Calculated properties

Formula; Symmetry; System; Theory; Remark; Result
cubic In₂O₃; -; La_In defect, C2-symmetric In site, charge +2, no free-carrier scattering, 1e20 defects/cm³, 300 K, relaxation-time approximation; PBEsol (partly with r2SCAN force constants) + T-matrix and Boltzmann transport; "the same calculation in r2SCAN missed its lab check on dopants that give free carriers; the defect's scattering is probably a little low; rough, as an atom is too loosely held to be harmonic"; "phonon frequency at 50% cumulative lattice thermal conductivity 1.5 THz; Λ_ph at 50% cumulative κ_ph 66 nm"
adsorbate-free W(110); -; one impact of a neutral 5 eV Cl atom, incident along the normal, on a line that passes 0.87 Å from W at the top and 0.84 Å from W 2.1 Å below the top, slab at 0 K; r2SCAN molecular dynamics; "the total energy wasn't well conserved; one trajectory, not a mean"; "final kinetic energy E_k of the atoms left behind after a 704 fs simulation 1.62 eV; final potential energy gain after 704 fs 0.43 eV; time-integrated power lost through damping to the surrounding solid at the end of the 704 fs trajectory 2.73 eV"
adsorbed Cu monomer on a pseudomorphic Ni double layer on Ru(0001); -; -; transition-state theory on PBEsol; "not checked against measurements; the search for paths was incomplete; the adatom is metastable, as it's lower once it enters or rearranges the surface; a saddle lies slightly off the traced path; it's partly embedded in the top layer; the added element's arrangement is assumed; the prefactor is assumed, and may be tenfold off; only a scale, as the barrier is under 3 kT"; rate constant k_ex(400 °C) per path for exchange with a surface atom 3e+11 s⁻¹
adsorbate-free amorphous Al₂O₃; -; ligand transfer O* + PCl3 → O-PCl2* + Cl*, which hands Cl to a top Al atom (originally bonded to 3 O), 1.11 nm² cell; r2SCAN+rVV10; "not checked against measurements; one patch of a glass that a learned potential made"; "adsorption energy before reaction (negative if bound) -0.80 eV; product energy with respect to the separated reactants -2.28 eV; best-site reaction energy, ΔE_r, with the separated reactants as the zero of energy -2.54 eV"
Al₃Os₂; #139; free-standing wire, 0.63 nm across and running along [110],, 10 atoms per repeat, as Al6Os4, 300 K, current along the wire; PBEsol + non-self-consistent spin-orbit coupling on rescaled r2SCAN geometries; "not checked against measurements; functionals differ widely on its moments; very sensitive to the Fermi level"; "G_ball 2.37 G₀; Sharvin conductance per unit area 0.591 ×10¹⁵ S/m²; area-normalized ballistic conductance relative to bulk 1.07; σ/σ_bulk (same constant τ) 0.826"
migration of O atoms through the bulk iridium lattice; -; -; RPBE; the same calculation in r2SCAN missed its lab check; diffusion barrier of interstitial O 2.21 eV
non-crystalline Ga-Zn oxide of metal composition Ga:Zn = 1:2; -; "O atom (neighbours Ga at 1.87 Å (which has 4 O), Ga at 1.91 Å (4 O), Ga at 2.01 Å (5 O), Zn at 2.37 Å (4 O); 2.94 Å from the defect) at an O vacancy (charge 0; the missing O was bonded to 1 Ga and 2 Zn; nearest metals Ga at 1.5 Å, Zn at 1.5 Å, Zn at 1.9 Å, Ga at 3.0 Å and Zn at 3.3 Å), 1 eV broadening, energy scale calibrated to ZnO's measured peak"; r2SCAN with half a core hole; "not checked against measurements; a learned potential made the glass"; "O K-edge absorption cross section at the 1st of 3 peaks 1.39 Mb; X-ray absorption cross-section σ at the 2nd of 3 O K-edge peaks 1.09 Mb; peak absorption cross section σ_peak at the oxygen K edge (3rd peak out of 3) 0.68 Mb"
Ni substituting for W adjacent to V_Se in free-standing monolayer 2H-WSe₂; -; -; HSE06; such sites, shapes and spins missed their lab check; "net spin magnetic moment (q = +1) 1 μB; nearest-neighbor Ni–Se distance in charge state +1 2.33 angstrom; net Bader charge of Ni in the +1 charge state 0.31 e; net spin magnetic moment (q = 0) 0.0 μB; nearest-neighbor Ni–Se distance in charge state 0 2.31 angstrom; net Bader charge of Ni in the 0 charge state 0.32 e"
Si₃H₈* → SiH₃SiH₂* + SiH₃* on CO-precovered (8.6 nm⁻²) Ni/Si-terminated NiSi(111); -; 1.16 nm² cell; rev-vdW-DF2; "this method missed its lab check on clean surfaces' barriers; the surface itself rearranges; the layer rearranges into a higher form than its reference, and a lower one may exist; the barrier may be too high, as the path starts above the reactants' lowest state"; activation energy of the reverse reaction from the separately adsorbed products 3.26 eV
clean monoclinic HfO₂(-111) slab; -; "W atom (in Cl5W; bonded to 5 Cl, and to O of the surface) of reacted WCl6 (split into Cl5W (on Hf and O) and Cl (on Hf)), coverage 0.76 per nm²"; PBEsol ΔSCF on r2SCAN+rVV10 geometries; "not checked against measurements; other products may be lower; less sure, as electrons probably drifted into a level that the hole pulls down; less sure for a transition metal in a compound"; ΔE_B(W 4f7/2) relative to W bound to 6 Cl in WCl₆(g) -2.04 eV
added Mo atom in a-GeSe; -; mean over cells' lowest sites; HSE06 on r2SCAN geometries; "not checked against measurements; a learned potential made the glass; an electronic state is unsure"; "(+3/+2) charge transition level above the VBM 0.31 eV; (+2/+1) charge transition level above the VBM 0.38 eV; (+1/0) charge transition level above the VBM 0.57 eV"
thulium-doped HfO₂, antipolar orthorhombic phase (Pbca), 6.25% of cation sites doped, 1.56% of oxygen sites vacant as compensation; -; stress-free, one quasi-random Hf30Tm2O63 cell; r2SCAN+rVV10; not checked against measurements; "shortest axis of the pseudocubic unit cell 5.019 angstrom; middle pseudocubic lattice parameter 5.064 angstrom; longest pseudocubic lattice parameter 5.232 angstrom"